| crystal | space group | theory | atomic volume [A^3/atom] |
|---|---|---|---|
| orthorhombic Sc-Ti-Zn compound Sc2TiZn3 | Cmmm | HSE06 hybrid DFT | 17.8 |